With WC, we obtain for H6MgRb2Zn (Fm-3m) (remark: doubtful: it includes the strain energy of another functional's geometry) a ΔE_mix vs. Pm-3m RbMgH3 and Pm-3m RbZnH3 of 9.383 meV atom⁻¹.